{"formula": "Ce2Rh3Al", "sg": "R-3m", "xc": "GGA-PBEsol", "crystallographic density Dx [g/cm3]": 9.755, "mean nearest-neighbor separation [Å]": 2.649, "unit cell dimension a [Å]": 5.585, "c [Å]": 11.64, "mean distance d_avg of the 16 nearest atoms from the Ce site [Å]": 3.152}
{"formula": "trigonal Au5Sn4Bi", "sg": "P3m1", "xc": "r²SCAN", "crystallographic density Dx [g/cm3]": 11.29, "mean nearest-neighbor separation [Å]": 2.815, "unit cell dimension a [Å]": 4.651, "c [Å]": 13.10, "mean radius of the first coordination shell around the tin site [Å]": 3.077}
{"formula": "orthorhombic AgSn2InTe4", "sg": "Cmmm", "xc": "r²SCAN", "crystallographic density Dx [g/cm3]": 6.819, "mean nearest-neighbor separation [Å]": 3.068}
{"formula": "orthorhombic Hf4O4TeS3", "sg": "Amm2", "xc": "HSE06+D3", "crystallographic density Dx [g/cm3]": 8.514, "mean nearest-neighbor separation [Å]": 2.340, "unit cell dimension a [Å]": 3.451, "unit-cell parameter b [Å]": 6.893, "c [Å]": 16.43}
{"formula": "tetragonal In2GeO2", "sg": "I4/mmm", "xc": "r²SCAN", "crystallographic density Dx [g/cm3]": 6.764, "mean nearest-neighbor separation [Å]": 2.397, "unit cell dimension a [Å]": 3.820, "c [Å]": 11.24, "mean distance d_avg of the 4 nearest atoms from the In site [Å]": 2.195}
{"formula": "monoclinic NiWSe4", "sg": "P2/c", "xc": "r²SCAN", "crystallographic density Dx [g/cm3]": 8.036, "mean nearest-neighbor separation [Å]": 2.422, "unit cell dimension a [Å]": 5.432, "unit-cell parameter b [Å]": 6.978, "c [Å]": 6.091, "β angle of the conventional unit cell [deg]": 91.53}
{"formula": "trigonal BaSnV2O8", "sg": "P-3m1", "xc": "r²SCAN", "crystallographic density Dx [g/cm3]": 4.099, "mean nearest-neighbor separation [Å]": 1.820, "unit cell dimension a [Å]": 5.584, "c [Å]": 7.289, "mean distance d_avg of the 6 nearest atoms from the Sn site [Å]": 2.034}
{"formula": "cubic Ca2HfMoO6", "sg": "Fm-3m", "xc": "r²SCAN", "crystallographic density Dx [g/cm3]": 5.844, "mean nearest-neighbor separation [Å]": 2.147, "unit cell dimension a [Å]": 8.001, "mean distance d_avg of the 12 nearest atoms from the Ca site [Å]": 2.829}
{"formula": "K5AuO2Se", "sg": "P4/mmm", "xc": "r²SCAN", "crystallographic density Dx [g/cm3]": 3.283, "mean nearest-neighbor separation [Å]": 2.520, "unit cell dimension a [Å]": 5.282, "c [Å]": 9.125, "mean distance d_avg of the 2 nearest atoms from the K site [Å]": 2.636}
{"formula": "orthorhombic TiV2C2", "sg": "Immm", "xc": "r²SCAN", "crystallographic density Dx [g/cm3]": 5.222, "mean nearest-neighbor separation [Å]": 2.033, "unit cell dimension a [Å]": 2.997, "unit-cell parameter b [Å]": 4.008, "c [Å]": 9.202, "mean distance d_avg of the 4 nearest atoms from the Ti site [Å]": 2.135}
{"formula": "tetragonal Ti3Mo4", "sg": "I4/mmm", "xc": "r²SCAN", "crystallographic density Dx [g/cm3]": 7.939, "mean nearest-neighbor separation [Å]": 2.710, "unit cell dimension a [Å]": 3.154, "c [Å]": 22.18, "mean distance d_avg of the 8 nearest atoms from the Ti site [Å]": 2.749}
{"formula": "tetragonal HfTiGe", "sg": "P4/nmm", "xc": "r²SCAN", "crystallographic density Dx [g/cm3]": 9.393, "mean nearest-neighbor separation [Å]": 2.720, "unit cell dimension a [Å]": 3.794, "c [Å]": 7.344, "mean distance d_avg of the 9 nearest atoms from the Ge site [Å]": 2.744}
{"formula": "rhombohedral iron(III) selenide", "sg": "R-3c", "xc": "r²SCAN", "crystallographic density Dx [g/cm3]": 7.154, "mean nearest-neighbor separation [Å]": 2.373, "unit cell dimension a [Å]": 6.163, "c [Å]": 14.76, "mean distance d_avg of the 4 nearest atoms from the Se site [Å]": 2.380}
{"formula": "orthorhombic Cd3Be2Se5", "sg": "Imm2", "xc": "GGA-PBEsol", "crystallographic density Dx [g/cm3]": 5.410, "mean nearest-neighbor separation [Å]": 2.376, "unit cell dimension a [Å]": 3.971, "unit-cell parameter b [Å]": 20.57, "c [Å]": 5.638, "mean distance d_avg of the 4 nearest atoms from the Be site [Å]": 2.283}
{"formula": "cubic Rb3TaTe4", "sg": "I-43m", "case": "+3.6% isotropic strain within the (001) plane", "xc": "HSE", "crystallographic density Dx [g/cm3]": 4.174, "mean nearest-neighbor separation [Å]": 3.031, "shortest Te–X distance (X in the first shell) [Å]": 2.619, "d_max from Te to its first coordination shell [Å]": 2.619, "ε⊥ (normal to the (001) plane) [%]": -0.962}
{"formula": "rhombohedral CClN", "sg": "R3m", "xc": "HSE06+D3", "crystallographic density Dx [g/cm3]": 1.596, "mean nearest-neighbor separation [Å]": 1.306, "unit cell dimension a [Å]": 6.263, "c [Å]": 5.646, "mean radius of the first coordination shell around the chlorine site [Å]": 1.605}
{"formula": "rhombohedral Nb4Mo", "sg": "R-3m", "xc": "r²SCAN", "crystallographic density Dx [g/cm3]": 8.900, "mean nearest-neighbor separation [Å]": 2.791, "unit cell dimension a [Å]": 4.590, "c [Å]": 14.35, "mean radius of the first coordination shell around the niobium site [Å]": 2.947}
{"formula": "SnGeSi6", "sg": "C2", "case": "C2 order", "xc": "GGA-PBEsol", "crystallographic density Dx [g/cm3]": 3.406, "mean nearest-neighbor separation [Å]": 2.384, "unit cell dimension a [Å]": 7.934, "unit-cell parameter b [Å]": 11.16, "c [Å]": 12.54, "β angle of the conventional unit cell [deg]": 108.5}
{"formula": "orthorhombic molybdenum triselenide", "sg": "Imma", "xc": "r²SCAN", "crystallographic density Dx [g/cm3]": 6.023, "mean nearest-neighbor separation [Å]": 2.491, "unit cell dimension a [Å]": 7.077, "unit-cell parameter b [Å]": 8.649, "c [Å]": 5.998, "mean radius of the first coordination shell around the selenium site [Å]": 2.492}
{"formula": "tetragonal Ta3V3In2", "sg": "I4mm", "xc": "r²SCAN", "crystallographic density Dx [g/cm3]": 11.24, "mean nearest-neighbor separation [Å]": 2.756, "unit cell dimension a [Å]": 4.670, "c [Å]": 12.54, "mean distance d_avg of the 9 nearest atoms from the V site [Å]": 2.806}
{"formula": "orthorhombic ordered YSc0.5Al0.5N2", "sg": "Pmm2", "xc": "HSE", "crystallographic density Dx [g/cm3]": 5.175, "mean nearest-neighbor separation [Å]": 2.215, "unit cell dimension a [Å]": 3.218, "unit-cell parameter b [Å]": 4.715, "c [Å]": 6.469, "mean distance d_avg of the 6 nearest atoms from the Al site [Å]": 2.226}
{"formula": "tetragonal RuCu3Ti5", "sg": "I-4m2", "xc": "r²SCAN", "crystallographic density Dx [g/cm3]": 5.835, "mean nearest-neighbor separation [Å]": 2.427, "unit cell dimension a [Å]": 4.178, "c [Å]": 17.32, "mean radius of the first coordination shell around the titanium site [Å]": 2.782}
{"formula": "Co5CuAl4", "sg": "P4/mmm", "xc": "r²SCAN", "crystallographic density Dx [g/cm3]": 6.840, "mean nearest-neighbor separation [Å]": 2.445, "unit cell dimension a [Å]": 2.850, "c [Å]": 13.93, "mean radius of the first coordination shell around the cobalt site [Å]": 2.592}
{"formula": "rhombohedral lutetium scandate", "sg": "R3m", "xc": "r²SCAN", "crystallographic density Dx [g/cm3]": 6.725, "mean nearest-neighbor separation [Å]": 2.090, "unit cell dimension a [Å]": 3.507, "c [Å]": 18.63, "mean distance d_avg of the 6 nearest atoms from the Lu site [Å]": 2.270}